Calculated properties

With PBEsol, we obtain for Nb5SbO6 (I4/mmm) a cell volume per atom of 13.0 Å^3/atom.
With HSE06@PBE, we obtain for Ba2LaTaO6(010) surface (C2/m) (film thickness 6.1 Å) a calculated band gap Eg of 3.70 eV.
With PBE, we obtain for a B_Si center (site 3 of 3) in 6H-carborundum (P63mc) (sublattice concentration 1/24) a cell parameter a of 3.086 Å, a cell length c of 15.16 Å, a doped-site bond distance d_avg, averaged over the 4 nearest neighbours of 1.771 Å and a change in average atomic volume of -1.370 %.
Calculations on a nanosheet of CdPb3O4 (P4mm) (1 monolayer) with LDA yield a valence band maximum below the vacuum level of 4.33 eV.
Calculations on an Al_Ti center in ZrTiSe3Te (Pm) (sublattice concentration 1/4) with rev-vdW-DF2 yield a ΔE_sub of 1.61 eV.
Calculations on CoNiAl2 (Cmcm) with EAM (force field) (remark: without LO-TO splitting) yield a highest optical phonon frequency at Γ of 394 cm^-1.
With PBE+D3(BJ), we obtain for Se2S7 (P1) a cell volume per atom of 23.4 Å^3/atom.
Calculations on Al substituting for Ge (site 2 of 4) in Ge2SiN4 (Pm) (1 in 8) with PBEsol yield a ΔE_sub of -0.94 eV.